Computed values

| compound | space group | system | method | theoretical G0W0 band gap to which the spectrum is shifted [eV] |
|---|---|---|---|---|
| pyrochlore Lu2O7Sn2 | - | gap: G0W0, wavelength: 589, thickness: 500 | G0W0 from r2SCAN | 5.00 |
| Mg6GeO8 | Fm-3m | gap: G0W0, wavelength: 150, thickness: 500 | G0W0 from r2SCAN | 7.61 |